Calculated properties

Within RPBE on r²SCAN geometries, Ru at an Ni site in a-Ni₅₀Zr₅₀ (site average) (remark: not checked against measurements; a learned potential made the glass; only 2 sites gave a value) is found to have a formation energy of the substitutional atom, bulk Ru and Ni references of -0.12 eV.
Within optB88-vdW//rev-vdW-DF2, the reaction 3 Ir(C2H4)2Cp(g) + 5 SiH3CH3(g) → Ir3Si5(s) + 3 CpH(g) + 17/2 C2H4(g) + 17/2 H2(g) (remark: this method missed its lab check, putting depositions too far uphill) is found to have an electronic contribution to the reaction energy of -1.03 eV, a reaction free energy at 200 °C with each gas at 1 bar of -9.18 eV, a reaction free energy at 300 °C with each gas at 1 bar of -10.70 eV and a reaction free energy at 400 °C with each gas at 1 bar of -12.21 eV.
Within B2GP-PLYP-D3(BJ)//ωB97X-D3(BJ), the gas-phase dissociative electron attachment e⁻ + GeFI → GeI⁻ + F (remark: not checked against measurements) is found to have a thermodynamic threshold energy at 0 K of 3.81 eV.
Within transition-state theory on rev-vdW-DF2//r²SCAN+rVV10, the reaction [C2H5O]* + MoOCl4 → Cl* + [C2H5O]MoOCl3 at a full inhibitor layer of ethanol (bound by EtOH → C2H5O* + ½ H2; 6.7 per nm²) on clean W(110) surface (in-plane cell area 1.48 nm², pressure of the gas 10 Pa) (remark: not checked against measurements; a lower path may exist; each molecule is taken to wait as the bound ion; other bonds change too; the adsorbed precursor is ionized, so this holds only at about one per cell; with estimated vibrations) is found to have a log10(r_net / s⁻¹) per site at 250 °C, competing reactions neglected of 3.9, a log10(r_net / s⁻¹) per site at 400 °C, competing reactions neglected of 4.1 and a log10(r_net / s⁻¹) per site at 550 °C, competing reactions neglected of 4.1.
Within ωB97M-V//ωB97X-D3(BJ), the reaction of NbCl₅ with H₂O₂ to form Nb(OOH)Cl₄ and HCl in the gas phase (remark: this method missed its lab check on activation energies) is found to have an activation enthalpy at 298 K relative to the separated reactants on the singlet surface of 14.3 kJ/mol.
the rutile modification of TiO₂ ((001)-oriented film under +1% biaxial strain, space group P42/mnm, axes of the ideal rutile cell with a ≤ b, single domain, 0 K, constant strain) was studied in DFT-LDA (remark: the same calculation in r2SCAN+rVV10 missed its lab check; undoped rutile TiO2 comes out much too soft), where its orientationally averaged static dielectric constant equals 365, its static εr perpendicular to the film surface equals 520, its static relative permittivity along the a axis equals 289, its εb(0) equals 289 and its c-axis static dielectric constant equals 520.
the surface reaction COOH* → CO₂* + H* on the Si-terminated MnP-type RhSi(011) surface (axes b < a < c) was studied in harmonic transition-state theory on rev-vdW-DF2 (remark: this method missed its lab check on barriers), where its log10 k_fwd (s⁻¹) at 200 °C equals 6.9, its log10 k_fwd (s⁻¹) at 300 °C equals 7.9, its log10 k_fwd (s⁻¹) at 400 °C equals 8.7 and its log₁₀(k_−1/s⁻¹), reverse step, per site with θ = 1 for each reacting adsorbate, T = 300 °C equals 5.0.
the second transition state in the aqueous cleavage of the Si-O bond of Si(OSiH3)(OH)2-OSiH3 (a cluster model of SiO2) by H2F3⁻ (3 further explicit waters, etchant at 1 mol/L, associative path; at this point: Si-O breaks and 2 H transfers) was studied in ωB97M-V/SMD//B3LYP-D4, where its WBI of the Si–O bond to the leaving group equals 0.39, its net atomic charge of the silicon centre from intrinsic atomic orbitals equals 1.91 e and its intrinsic atomic orbital (IAO) charge of the departing oxygen equals -0.90 e.
NH on Si-terminated CoSi₂(111) with 5.4 preadsorbed SiCl per nm² (slab cell with a surface area of 1.12 nm²) was studied in r²SCAN+rVV10//rev-vdW-DF2 (remark: the same calculation in rev-vdW-DF2 missed its lab check on clean surfaces), where its energy of formation from NH₃(g) and H₂(g) equals 0.51 eV and its weakening of adsorption relative to the clean surface (positive if weaker) equals 0.09 eV.
Within transition-state theory on optB88-vdW//r²SCAN+rVV10, the reaction [C5H7O2]* + Zr(NMe2)4 → NMe2* + [C5H7O2]Zr(NMe2)3* (Zr(NMe2)4 = tetrakis(dimethylamido)zirconium) at a full inhibitor layer of acetylacetone (enol) (bound by Hacac → C5H7O2* + ½ H2; 3.4 per nm²), less one molecule per cell, on bare TiN(100) (1.78 nm² cell, gas at 10 Pa) (remark: not checked against measurements; other bonds change too; with estimated vibrations) is found to have a log10(k_rev/s⁻¹) at 250 °C of 2.4.
Within LAK on r²SCAN geometries, an O atom (neighbours Zn at 1.91 Å (which has 4 O), Zn at 1.93 Å (3 O), In at 2.19 Å (5 O), In at 2.41 Å (6 O); 3.43 Å from the defect) at an O vacancy (charge +2; the missing O was bonded to 2 In and 1 Zn; nearest metals In at 2.0 Å, In at 2.1 Å, Zn at 2.8 Å, Zn at 3.3 Å and Zn at 3.5 Å) in amorphous In-Zn mixed oxide with a molar In-to-Zn ratio of 1:1 (remark: such values missed their lab check; a learned potential made the glass) is found to have a ¹⁷O quadrupole coupling C_Q (eQV_zz/h) of 2.62 MHz and a η (EFG) of 0.34.
B on Sc's site in ScAl7N8 in Cm (an ordered alloy, with the pure elements as reservoirs) was studied in r²SCAN with HSE06 band edges (remark: not checked against measurements), where its defect formation energy E^f for a mid-gap Fermi level equals 2.13 eV and its q minimizing the formation energy E_f(q) at EF = Eg/2 above the VBM equals 0.00 e.
Within a mean-field microkinetic model on r²SCAN+rVV10//rev-vdW-DF2 (worse than guessing on published processes), thermal-mode ALD Rh on Rh(211) (precursor: Rh(2,4-pentanedionate)(CO)₂, co-reactant: H₂) (doses: 10 Pa for 2 s then 100 Pa for 10 s, with 5 s purges, acac: acetylacetonate) (remark: this model missed its lab check; every site acts as a step edge in the model; the precursor already loosens a ligand as it lands; the model has no sink for the precursor's carbon, so any that stays limits growth; saturation is unsure, as dense layers rebuild the surface; the slab's lower magnetic state isn't used; no growth of Rh, with solid C favoured; that may be false, as this functional puts deposition too far uphill; not yet steady) is found to have a net number of Rh atoms deposited per unit area per cycle at 100 °C of 0.071 atoms/nm².
Within DD-PBE0 + transition-state theory with r²SCAN prefactors, V_O defect in amorphous InGaZnO₄ with a low density of 5.53 g/cm³ (S8 (168-atom structural model)) (remark: a learned potential made the glass; not checked against measurements) is found to have a log10 of the defect diffusion coefficient in cm²/s for charge state +2 at 100 °C of -19.2, a log10 of the defect diffusion coefficient in cm²/s for charge state +2 at 200 °C of -15.7, a log10 of the defect diffusion coefficient in cm²/s for charge state +2 at 300 °C of -13.4 and a log10 of the defect diffusion coefficient in cm²/s for charge state +2 at 400 °C of -11.8.
gaseous MoF3(NH2)⁺ (doublet, cation of: amidotrifluoromolybdenum) was studied in ωB97X-D3(BJ), where its Mo partial atomic charge (Hirshfeld) equals 1.22 e, its Hirshfeld atomic charge of each F equals -0.14 e, its q_Hirshfeld(NH2 ligand) equals 0.18 e, its Hirshfeld ρs(Mo) equals 0.83, its minimum Hirshfeld atomic spin population ρs(F) equals 0.03 and its max. Hirshfeld spin on any one F atom equals 0.09.
Within transition-state theory on HSE06-D3(BJ)//r²SCAN+rVV10, the reaction O-[C3H9Si]* + Hf(NMe2)4 → O-Hf(NMe2)3* + [C3H9Si]NMe2 (Hf(NMe2)4 = tetrakis(dimethylamido)hafnium) at a full inhibitor layer of (dimethylamino)trimethylsilane (bound by SiMe3(NMe2) + H* → SiC3H9* + C2H7N; 2.7 per nm²) on model native oxide of W: a-WO₃, 4.1 OH nm⁻² (in-plane cell area 1.46 nm², pressure of the gas 10 Pa) (remark: not checked against measurements; a lower path may exist; a surface atom is drawn up, over an unknown barrier; an unconfirmed saddle; one patch of a glass that a learned potential made; with estimated vibrations) is found to have a log10(r_net / s⁻¹) per site at 150 °C, competing reactions neglected of -25.2, a log10(r_net / s⁻¹) per site at 250 °C, competing reactions neglected of -21.5 and a log10(r_net / s⁻¹) per site at 350 °C, competing reactions neglected of -18.9.
Within rev-vdW-DF2, RuSi(110) (CsCl type, Ru/Si-terminated): cyclo[CH(SiCl₂)CHCHCHCH]* → cyclo[CH(SiCl)CHCHCHCH]* + Cl* (remark: not checked against measurements) is found to have a reaction energy for separately adsorbed reactants and products of 0.32 eV.
The vacancy-boron pair (V_Si–B_Ge) in zinc-blende Si₀.₅Ge₀.₅ in F4̄3m, #216 (an ordered alloy, charge 0, spin 1/2, about Cs symmetry, nucleus: Si with 4 Ge at 2.39 to 2.43 Å, 5.95 Å from the atom with the most spin, mean of 2 alike) was studied in HSE06 hybrid DFT (remark: the isotropic part lacks core polarization), where its ²⁹Si HFC Axx (principal value of smallest magnitude) equals -15.4 MHz, its intermediate-magnitude principal value of the ²⁹Si hyperfine tensor equals -15.9 MHz and its largest-magnitude principal component of A(²⁹Si) equals -27.7 MHz.
Within ωB97M-V//ωB97X-D3(BJ), the gas-phase dissociation ZrCpCl⁺ → ZrCp + Cl⁺ (remark: not checked against measurements; a ground state's spin is unsure) is found to have a reaction energy for dissociation at 0 K of 12.41 eV.
Within harmonic transition-state theory on RPBE//rev-vdW-DF2, the reaction Ir(EtCp)(chd)* → Ir(EtCp)* + chd* on Ir(211) (chd: 1,3-cyclohexadiene) (remark: no saddle was found on the path) is found to have a log10 k_fwd (s⁻¹) at 200 °C of 7.9, a log10 k_fwd (s⁻¹) at 300 °C of 9.0, a log10 k_fwd (s⁻¹) at 400 °C of 9.8, a log₁₀(k_−1/s⁻¹), reverse step, per site with θ = 1 for each reacting adsorbate, T = 300 °C of -6.7 and a log10 of the reaction probability per gas-surface collision at 300 °C of 0.0.
A Zn atom (bonded to 4 O; 3.10 Å from the defect) at an O vacancy holding two H (charge 0; as two H on metals; the missing O was bonded to 1 In and 3 Zn; nearest metals Zn at 2.1 Å, Zn at 2.1 Å, Zn at 2.3 Å, In at 2.3 Å and Zn at 3.2 Å) in amorphous In-Zn mixed oxide with a molar In-to-Zn ratio of 1:3 was studied in r2SCAN meta-GGA (remark: such values missed their lab check; a learned potential made the glass), where its C_Q (e²qQ/h) of ⁶⁷Zn equals 23.1 MHz and its η (EFG) equals 0.67.
Within DD-RSH-CAM, tungsten at an interstitial site (Wᵢ) in tausonite (TiSrO₃) (remark: a lower state may be missing; an unsure finite-size correction; this method missed its lab check on levels) is found to have an emission FWHM at 300 K for hole capture in charge state +5 of 0.65 eV.
Within B2GP-PLYP-D3(BJ)//ωB97X-D3(BJ), electron-impact ion-pair formation from gas-phase GeCl₃(O₂CH) yielding GeCl₃⁻ and rearranged O₂CH⁺ (remark: not checked against measurements) is found to have a thermodynamic threshold energy at 0 K of 7.54 eV.
N2 on Se's site in free-standing monolayer 2H-WSe2 was studied in dielectric-dependent range-separated hybrid r²SCAN, where its stable defect charge q (EF = midgap) equals 0.00 e, its highest stable charge state equals 1 e and its minimum stable charge state equals -1 e.
Within r²SCAN+rVV10, the ligand transfer Cl* + Zn(C2H5)2 → C2H5* + ZnCl(C2H5), which hands C2H5 to a top Hf atom (originally bonded to 4 O and 3 Cl) on chlorinated monoclinic HfO2(-111), with 9.2 Cl per nm² (1.31 nm² cell) (remark: includes the strain of a crowded layer; the saddle covers only part of the step) is found to have a zero-point correction to the activation barrier from the adsorbed state of 0.01 eV and a ZPVE correction to the saddle-point energy relative to isolated reactants of 0.04 eV.
Carbon incorporated on the selenium sublattice (C_Se) in α-GeSe was studied in HSE06 hybrid DFT (remark: may be too deep; a charge may not be stable; a less sure level), where its (-/0) CTL above the VBM equals 0.26 eV and its (-/0) CTL below the CBM equals 1.10 eV.
Within harmonic transition-state theory on rev-vdW-DF2, the Langmuir–Hinshelwood step Al(N(CH₃)₂)2* + RuCl₂(CO)₃* → Al(N(CH₃)₂)2Cl* + RuCl(CO)₃* on the Al-terminated RuAl(100) slab (remark: this method missed its lab check on barriers; close to its periodic image, so may depend on the cell's size; a lower path, on which other bonds change too, may exist; a lower minimum lies just before the saddle) is found to have a common logarithm of the rate constant of the forward reaction in s⁻¹ per site, at 200 °C and unit coverages of 10.9, a common logarithm of the rate constant of the forward reaction in s⁻¹ per site, at 300 °C and unit coverages of 11.1 and a common logarithm of the rate constant of the forward reaction in s⁻¹ per site, at 400 °C and unit coverages of 11.4.
the aqueous cleavage of the Si-O bond of Si((CH2)3NH2)(OH)2-OSiH3 (a cluster model of a low-k film or a silane's monolayer) by F⁻ (explicit solvation by 3 further H2O, 1 mol dm⁻³ etchant, by an associative mechanism) was studied in PBE0-D3(BJ)/SMD//B3LYP-D4 (remark: this method missed its lab check; the change with temperature is unreliable), where its log10 of the per-bond transition state theory rate in s⁻¹ at 80 °C in 1 M etchant equals -0.7.
The nitrogen-germanium pair (Nᵢ–Ge_Si) in Si-I (charge -1, atom: N with 2 Si at 1.64 Å, part of the defect) was studied in HSE06 ΔSCF on r²SCAN geometries (remark: such values missed their lab check; one k-point can split like atoms by about 0.3 eV), where its N 1s core-level binding energy shift relative to substitutional N on the Si site in charge state -1 equals -2.52 eV.
An O atom (bonded to 3 In and 1 Zn at 2.01 to 2.32 Å) in amorphous In-Ga-Zn-O (In:Ga:Zn = 5:1:3) (melt-quench model no. 2, without defects) was studied in r2SCAN meta-GGA (remark: such values missed their lab check; a learned potential made the glass), where its ¹⁷O quadrupole coupling C_Q (eQV_zz/h) equals -1.29 MHz and its η (EFG) equals 0.72.
Within one-shot HSE06 on r²SCAN+rVV10 orbitals and geometries, a free-standing (010) film of 12 cation layers cut from monoclinic (P21/c) ZrO2 (bare) (remark: not checked against measurements; the k-mesh can miss a band edge) is found to have an IP (average of both sides) of 8.81 eV, an EA (average of both surfaces) of 3.71 eV and a calculated band gap Eg (counting any surface states) of 5.10 eV.
Within RPBE + defect scattering theory, hydrogen at an interstitial site (Hᵢ) in TiSi₂ in Fddd, #70 (a < b < c) (remark: not checked against measurements) is found to have a direction-averaged residual resistivity per atomic percent in the dilute limit of 1.15 μΩ cm per at.%.